Computed values

formula; symmetry; functional; result
AgMnBrCl6; C2; r2SCAN+U+rVV10; "Ag 4d orbital occupancy per atom 9.5; Ag 4d-band center vs. VBM (occupied states) -3.44 eV; Mn 3d orbital occupancy per atom 5.1; Mn 3d-band center vs. VBM (occupied states) -3.96 eV; Br 4p orbital occupancy per atom 4.9; Br 4p-band center vs. VBM (occupied states) -1.86 eV"
ScMn3Rh4; Im-3m; r2SCAN; "Sc 3d orbital occupancy per atom 1.9; Sc 3d-band center vs. EF (occupied states) -2.71 eV; Mn 3d orbital occupancy per atom 5.5; Mn 3d-band center vs. EF (occupied states) -2.62 eV; Rh 4d orbital occupancy per atom 8.5; Rh 4d-band center vs. EF (occupied states) -2.43 eV"
NH4Fe(HPO3)2; P63mc; r2SCAN+U+rVV10; "P 3p orbital occupancy per atom 1.5; P 3p-band center vs. VBM (occupied states) -5.38 eV; O 2p orbital occupancy per atom 5.1; O 2p-band center vs. VBM (occupied states) -2.83 eV"
Ca4Zn3Si; Pmm2; r2SCAN; "Zn 3d orbital occupancy per atom 10; Zn 3d-band center vs. EF (occupied states) -7.31 eV; Si 3p orbital occupancy per atom 4.3; Si 3p-band center vs. EF (occupied states) -1.66 eV"
UC10O2N2H10Cl4; P-1; r2SCAN+rVV10; "Cl 3p orbital occupancy per atom 5.5; Cl 3p-band center vs. VBM (occupied states) -0.97 eV"
CsRb2KAu4; R-3m; r2SCAN; "Cs 5p orbital occupancy per atom 6.0; Cs 5p-band center vs. VBM (occupied states) -9.11 eV; Rb 4p orbital occupancy per atom 6.0; Rb 4p-band center vs. VBM (occupied states) -11.66 eV; K 3p orbital occupancy per atom 6.0; K 3p-band center vs. VBM (occupied states) -14.40 eV"
La2Pt8Sb; Amm2; r2SCAN; "La 5d orbital occupancy per atom 2.0; La 5d-band center vs. EF (occupied states) -3.26 eV; La 4f orbital occupancy per atom 0.2; La 4f-band center vs. EF (occupied states) -2.27 eV; Pt 5d orbital occupancy per atom 9.0; Pt 5d-band center vs. EF (occupied states) -3.35 eV"
W3MoSe4S4; P-6m2; r2SCAN+rVV10; "W 5d orbital occupancy per atom 5.0; W 5d-band center vs. VBM (occupied states) -3.39 eV; Mo 4d orbital occupancy per atom 5.1; Mo 4d-band center vs. VBM (occupied states) -3.88 eV; Se 4p orbital occupancy per atom 4.2; Se 4p-band center vs. VBM (occupied states) -3.61 eV"
La5YN5; C2/m; r2SCAN; "N 2p orbital occupancy per atom 4.0; N 2p-band center vs. EF (occupied states) -2.68 eV"
Sc3RhInAl2Ge2; Amm2; r2SCAN; "Ge 4p orbital occupancy per atom 3.2; Ge 4p-band center vs. EF (occupied states) -3.45 eV"
KRuIO6; P312; r2SCAN; "K 3p orbital occupancy per atom 6.0; K 3p-band center vs. VBM (occupied states) -12.28 eV; Ru 4d orbital occupancy per atom 5.8; Ru 4d-band center vs. VBM (occupied states) -3.81 eV; I 5p orbital occupancy per atom 1.5; I 5p-band center vs. VBM (occupied states) -7.77 eV"
C6H9Cl3N2O5Sn; P-1; r2SCAN+rVV10; "Sn 5p orbital occupancy per atom 1.0; Sn 5p-band center vs. VBM (occupied states) -4.63 eV; C 2p orbital occupancy per atom 2.5; C 2p-band center vs. VBM (occupied states) -5.24 eV; O 2p orbital occupancy per atom 4.7; O 2p-band center vs. VBM (occupied states) -4.13 eV"
TlOsH2Br8; C2/m; r2SCAN+rVV10; "Tl 6s orbital occupancy per atom 1.9; Tl 6s-band center vs. VBM (occupied states) -3.72 eV; Tl 6p orbital occupancy per atom 0.8; Os 5d orbital occupancy per atom 6.1; Os 5d-band center vs. VBM (occupied states) -3.61 eV; H 1s orbital occupancy per atom 0.6"
HfZrBi4; I422; r2SCAN+rVV10; "Hf 5d orbital occupancy per atom 3.1; Hf 5d-band center vs. EF (occupied states) -2.18 eV; Zr 4d orbital occupancy per atom 3.2; Zr 4d-band center vs. EF (occupied states) -2.03 eV; Bi 6s orbital occupancy per atom 1.7; Bi 6s-band center vs. EF (occupied states) -11.15 eV"
PbCu6O2(SeO3)2Cl5; C2/m; r2SCAN+U+rVV10; "Se 4p orbital occupancy per atom 2.1; Se 4p-band center vs. VBM (occupied states) -5.77 eV; Cl 3p orbital occupancy per atom 5.6; Cl 3p-band center vs. VBM (occupied states) -2.36 eV; O 2p orbital occupancy per atom 4.9; O 2p-band center vs. VBM (occupied states) -3.79 eV"
La2ScNi3Ge4; P-4m2; r2SCAN; "La 5d orbital occupancy per atom 2.2; La 5d-band center vs. EF (occupied states) -2.63 eV; La 4f orbital occupancy per atom 0.2; La 4f-band center vs. EF (occupied states) -1.57 eV; Sc 3d orbital occupancy per atom 1.8; Sc 3d-band center vs. EF (occupied states) -1.72 eV"
HfZrPd; P4/mmm; r2SCAN; "Hf 5d orbital occupancy per atom 3.0; Hf 5d-band center vs. EF (occupied states) -1.86 eV; Zr 4d orbital occupancy per atom 3.1; Zr 4d-band center vs. EF (occupied states) -1.74 eV; Pd 4d orbital occupancy per atom 9.2; Pd 4d-band center vs. EF (occupied states) -3.87 eV"
K5Na3Cl8; R-3m; r2SCAN+rVV10; "K 3p orbital occupancy per atom 6.0; K 3p-band center vs. VBM (occupied states) -10.83 eV; Cl 3p orbital occupancy per atom 5.8; Cl 3p-band center vs. VBM (occupied states) -0.57 eV"
C8H18Cl6N10P6; P-1; r2SCAN+rVV10; "N 2p orbital occupancy per atom 4.1; N 2p-band center vs. VBM (occupied states) -3.64 eV; Cl 3p orbital occupancy per atom 5.2; Cl 3p-band center vs. VBM (occupied states) -3.33 eV"
Rb4Pu3SbTe8; R-3m; r2SCAN+rVV10; "Rb 4p orbital occupancy per atom 6.0; Rb 4p-band center vs. VBM (occupied states) -11.36 eV; Pu 6d orbital occupancy per atom 2.1; Pu 5f orbital occupancy per atom 5.4; Pu 5f-band center vs. VBM (occupied states) -0.59 eV; Sb 5s orbital occupancy per atom 2.0"
Mn2PdTe6; P-31m; r2SCAN+rVV10; "Te 5p orbital occupancy per atom 4.3; Te 5p-band center vs. EF (occupied states) -3.08 eV"
Ba2CeCo2O6; C2/m; r2SCAN+U; "Ba 5p orbital occupancy per atom 5.9; Ba 5p-band center vs. VBM (occupied states) -11.60 eV; Ce 5d orbital occupancy per atom 1.5; Ce 5d-band center vs. VBM (occupied states) -3.38 eV; Ce 4f orbital occupancy per atom 0.9; Ce 4f-band center vs. VBM (occupied states) -1.78 eV"
Fr4Ca3H10; I4/mmm; r2SCAN; "H 1s orbital occupancy per atom 1.6; H 1s-band center vs. VBM (occupied states) -0.88 eV"
Au5Zn; Cmmm; r2SCAN; "Au 5d orbital occupancy per atom 9.8; Au 5d-band center vs. EF (occupied states) -4.57 eV; Zn 3d orbital occupancy per atom 10; Zn 3d-band center vs. EF (occupied states) -7.80 eV"